Computed values

According to rev-vdW-DF2, the reaction Zn(C2H5)(dmap)* → Zn(dmap)* + C2H5* on Ni(111) (dmap: 1-dimethylamino-2-propoxide) (remark: this method puts whole depositions too far uphill) has a ΔE of reaction with adsorbates at infinite separation of -0.24 eV. At the rev-vdW-DF2 level, Al(CH3CH(CH2)CH3)2F* decomposition to Al(CH3CH(CH2)CH3)F* and CH3CH(CH2)CH3* on the Al-terminated (110) surface of Al3Ta (remark: this method puts whole depositions too far uphill) shows a ΔE of reaction with adsorbates at infinite separation of 0.24 eV. At the optB88-vdW//rev-vdW-DF2 level, the elementary step Al(N(CH3)2)2I* → Al(N(CH3)2)2* + I* over the Al–Sc-terminated (111) surface of Al3Sc (remark: this method puts whole depositions too far uphill) shows a ΔE of reaction with adsorbates at infinite separation of -0.11 eV. At the optB88-vdW//rev-vdW-DF2 level, the surface dissociation step Ti(NH2)Cl4* + * → Ti(NH)Cl4* + H* on N/Ti-terminated TiN(100) (remark: this method puts whole depositions too far uphill) shows a ΔE of reaction with adsorbates at infinite separation of 0.77 eV. According to rev-vdW-DF2, the reaction SiHCl3* → SiCl3* + H* on Si-terminated MnP-type RhSi(011) (axes b < a < c) (remark: not checked against measurements) has a ΔE of reaction with adsorbates at infinite separation of -0.98 eV. At the r2SCAN+rVV10 level, the reaction HBpin → B(pin)* + H* (HBpin = pinacolborane) on amorphous Al2O3 with 7.2 OH per nm² (1.11 nm² cell) (remark: not checked against measurements; one patch of a glass that a learned potential made; the product is barely a minimum; the slab has a lower form) shows a ΔE, separated reactants → adsorbed products of -0.45 eV. According to RPBE//rev-vdW-DF2, Al(C2H5)Cl2* → Al(C2H5)Cl* + Cl* on the Al-terminated Al3Ti(110) surface (remark: this method puts whole depositions too far uphill) has a ΔE of reaction with adsorbates at infinite separation of 0.11 eV. According to optB88-vdW//rev-vdW-DF2, the reaction Nb(CH3)3Cl2* → Nb(CH3)3Cl* + Cl* on Si-terminated NbSi2(10-12) (remark: this method puts whole depositions too far uphill) has a ΔE of reaction with adsorbates at infinite separation of -0.46 eV. According to r2SCAN+rVV10//rev-vdW-DF2, the reaction MoCp2* + H* → Mo(Cp)* + CpH* on Mo(321) (remark: this method puts whole depositions too far uphill) has a ΔE of reaction with adsorbates at infinite separation of 0.72 eV. At the r2SCAN+rVV10//rev-vdW-DF2 level, the reaction cyclo[CCCHCHCH]* → CCHCHCHC* on Si-terminated NiSi2(111) (remark: not checked against measurements; the surface itself rearranges) shows a ΔE of reaction with adsorbates at infinite separation of 1.43 eV. At the r2SCAN+rVV10//rev-vdW-DF2 level, the ligand-dissociation step Ru(CH3C(CH)C(CH2)CH3)* ⟶ Ru* + CH3C(CH)C(CH2)CH3* at the Ru(10-11) surface (remark: this method puts whole depositions too far uphill) shows a ΔE of reaction with adsorbates at infinite separation of -0.31 eV. According to rev-vdW-DF2, the surface dissociation step AlH(CH3)Cl* + * → Al(CH3)Cl* + H* on Al/Ir-terminated IrAl(110) (remark: this method puts whole depositions too far uphill; a bond is so stretched that an adsorbate may be little more than its pieces) has a ΔE of reaction with adsorbates at infinite separation of 0.05 eV. At the r2SCAN on r2SCAN+rVV10 geometries level, the reaction Si-C + H2 → Si-H + H-C of one molecule with one Si-C bond in amorphous silicon oxycarbide with 9% C and no H (modelled as Si42C10O64) (mean over 3 typical bonds) (remark: the same calculation in r2SCAN+rVV10 missed its lab check on reaction energies; the glass is a bond-switching model) shows a product-state energy with the free molecule plus empty glass as the zero of energy (negative = more stable) of 1.21 eV. At the ωB97M-V//r2SCAN+rVV10 level, the reaction O-H* + HfCpCl3 → O-HfCl3* + CpH (HfCpCl3 = trichloro(cyclopentadienyl)hafnium) on amorphous Ta2O5 with 4.7 OH/nm² (cell footprint 1.27 nm²) (remark: not checked against measurements; one patch of a glass that a learned potential made; other bonds change too; the slab has a lower form) shows a ΔE, separated reactants → adsorbed products of -1.24 eV, an overall reaction energy, separated reactants to separated products of -0.65 eV and an E_des of the gaseous product of 0.60 eV. At the r2SCAN+rVV10//rev-vdW-DF2 level, CH2NH2(ads) → CH2(ads) + NH2(ads) on TaSi2(10-12) with Si termination (remark: not checked against measurements; the surface itself rearranges) shows a ΔE of reaction with adsorbates at infinite separation of -0.86 eV. At the optB88-vdW//rev-vdW-DF2 level, the Langmuir–Hinshelwood step cyclo[CCCH2CH2CCHCH2CH](a) + O(a) → cyclo[CCCH2CH2CCCH2CH](a) + OH(a) over Rh(211) (remark: not checked against measurements) shows a ΔE of reaction with adsorbates at infinite separation of -0.70 eV. At the optB88-vdW//r2SCAN+rVV10 level, the reaction [C2H3O2]* + Mo(MeCp)(CO)2(NO) → [C2H3O2]Mo(MeCp)(CO)(NO)* + CO (Mo(MeCp)(CO)2(NO) = dicarbonyl(methylcyclopentadienyl)(nitrosyl)molybdenum) at a full inhibitor layer of acetic acid (bound by AcOH → C2H3O2* + ½ H2; 7.4 per nm²), less one molecule per cell, on clean W(110) surface (cell footprint 1.48 nm²) (remark: not checked against measurements) shows a ΔE, separated reactants → adsorbed products of 1.13 eV and an overall reaction energy, separated reactants to separated products of 1.29 eV. At the rev-vdW-DF2//r2SCAN+rVV10 level, the reaction O-H* + MoCl5 → O-MoCl4* + HCl at a full inhibitor layer of aniline (bound by aniline + OH* → C6H6N* + H2O; 2.3 per nm²), less one molecule per cell, on hydroxylated monoclinic ZrO2(-111), with 4.5 bridging OH per nm² (1.33 nm² cell) (remark: not checked against measurements) shows a ΔE, separated reactants → adsorbed products of -2.50 eV and an overall reaction energy, separated reactants to separated products of -2.00 eV. According to RPBE//rev-vdW-DF2, the conversion of adsorbed CCHCHO and adsorbed oxygen into adsorbed CCHCO and adsorbed OH on Cu(111) (remark: not checked against measurements) has a ΔE of reaction with adsorbates at infinite separation of 0.06 eV. At the rev-vdW-DF2 level, the reaction SiH3N(CH3)2* → SiH2N(CH3)2* + H* on Si-terminated CoSi2(111) (remark: not checked against measurements) shows a ΔE of reaction with adsorbates at infinite separation of -1.11 eV. According to rev-vdW-DF2, the reaction Ni(iPr-dad)* → Ni* + iPr-dad* on Ni/Si-terminated NiSi(111) (iPr-dad: 1,4-diisopropyl-1,4-diazabutadiene) (remark: this method puts whole depositions too far uphill; the surface itself rearranges) has a ΔE of reaction with adsorbates at infinite separation of -0.52 eV. According to RPBE//r2SCAN+rVV10, the reaction Hf(NEtMe)4 → C12H31HfN4* + H* (by C-H scission, with further changes of bonds; Hf(NEtMe)4 = tetrakis(ethylmethylamido)hafnium) on clean TiSi2(001) with the C54 structure (cell footprint 1.57 nm²) (remark: not checked against measurements; other bonds change too; the slab has a lower form) has a ΔE, separated reactants → adsorbed products of 0.99 eV. According to r2SCAN+rVV10, the reaction MoO2Cl2 → MoO2Cl* + Cl* (dissociative adsorption) on bare Si(100), with buckled dimers (p(2×2)) (1.18 nm² cell) (remark: not checked against measurements) has a reaction energy ΔE, separated reactants → product of -3.75 eV. According to optB88-vdW//rev-vdW-DF2, the reaction Ni(CH3CH(CH2)NC(CH3)NCH(CH3)CH3)(iPr-amd)* → Ni(iPr-amd)* + CH3CH(CH2)NC(CH3)NCH(CH3)CH3* on Al/Ni-terminated NiAl(110) (iPr-amd: N,N'-diisopropylacetamidinate) (remark: this method puts whole depositions too far uphill) has a ΔE of reaction with adsorbates at infinite separation of -0.14 eV.